Calculated properties

Ni4As3SeS4 in R3
functional: r2SCAN meta-GGA
states at the Fermi level: 0.31 per eV per atom

intermetallic LaGa2Bi in P4/mmm
functional: r²SCAN+rVV10
states at the Fermi level: 0.31 per eV per atom